Calculated properties

PtSi (Pnma), antisite disorder, long-range order parameter 0.50, where 1 is ordered and 0 random / GGA-PBEsol (remark: the perfect host distorts too; the lattice partly rebuilt itself on relaxing; a cell changed shape, which a film might not allow; not fully relaxed) / minimum interatomic distance r_min for Pt-Pt pairs: 2.61 angstrom / minimum Pt–Si nearest-neighbor distance: 2.27 angstrom / minimum interatomic distance r_min for Si-Si pairs: 2.32 angstrom